DFT-PBE gives a neutral strontium-site vacancy in C15 SrPd$_{2}$ (periodic cell with 24 atoms) a DOS within ~0.4 eV of E$_{F}$ of 0.451 states/eV per atom.

AM05 gives a neutral germanium antisite on the silicon site (next to 3 Ge, 2 Si and 5 W) in Ge1 Si1 W1 [Fmm2] (periodic cell with 27 atoms) a DOS within ~0.4 eV of E$_{F}$ of 0.210 states/eV per atom.

DFT-PBE gives a neutral tungsten-site vacancy (site 3 of 3) in Mo1 N4 W3 [Cm] (periodic cell with 24 atoms) a DOS within ~0.4 eV of E$_{F}$ of 0.418 states/eV per atom.

DFT (LDA) predicts that Hf1 Nb1 S4 [P-3m1] has a DOS within ~0.4 eV of E$_{F}$ of 0.342 states/eV per atom.

DFT-PBEsol predicts that a niobium-for-titanium substitution in Hf1 Si2 Ti1 [R-3m] (substitution level 1/8) has a DOS within ~0.4 eV of E$_{F}$ of 0.316 states/eV per atom.

DFT-PBE gives a scandium-for-titanium substitution (14-fold site) in Cu2 Ru4 Ta3 Ti3 [P-3m1] (doped with 16.7% scandium) a DOS within ~0.4 eV of E$_{F}$ of 0.593 states/eV per atom.

DFT-PBE gives N1 Nb1 Ta1 [P4/nmm] a DOS within ~0.4 eV of E$_{F}$ of 0.599 states/eV per atom.

WC predicts that a neutral arsenic-site vacancy (next to 4 Hf and 2 Mo) in As2 Hf1 Mo1 [Imm2] (periodic cell with 36 atoms) has a DOS within ~0.4 eV of E$_{F}$ of 0.359 states/eV per atom.

DFT-PBEsol gives a neutral selenium-site vacancy in Ga1 In2 Se1 Te2 [P3m1] (periodic cell with 24 atoms) a DOS within ~0.4 eV of E$_{F}$ of 0.360 states/eV per atom.

DFT-PBEsol predicts that an iron-for-cobalt substitution in Co1 Ni1 Pt2 [Cmmm] (doped with 25% iron) has a DOS within ~0.4 eV of E$_{F}$ of 1.220 states/eV per atom, a spin polarization ratio near the Fermi energy of -43.16 %, a net spin magnetic moment per cell of 14.56 μ_B and a highest spin moment of any atom of 3.010 μ_B.

revPBE gives LaNi2SiGe [Fmm2] (remark: doubtful) a DOS within ~0.4 eV of E$_{F}$ of 0.730 states/eV per atom.

DFT (LDA) predicts that an antimony-for-silicon substitution in Ni1 Si2 [R-3m] (6.25% Sb doping, -2% biaxial strain in the (111) plane) has a DOS within ~0.4 eV of E$_{F}$ of 0.311 states/eV per atom.

DFT-PBE predicts that Be2GaTi3 [P-3m1] has a DOS within ~0.4 eV of E$_{F}$ of 0.696 states/eV per atom.

DFT (LDA) predicts that Ge2 In1 Sc1 Te5 [P3m1] has a DOS within ~0.4 eV of E$_{F}$ of 0.283 states/eV per atom.

PBE+D3(BJ) gives dyscrasite (Ag$_{3}$Sb) [Pmm2] a DOS within ~0.4 eV of E$_{F}$ of 0.303 states/eV per atom.

r2SCAN+rVV10 predicts that S4 Ta1 W1 [P-6m2] has a DOS within ~0.4 eV of E$_{F}$ of 0.336 states/eV per atom.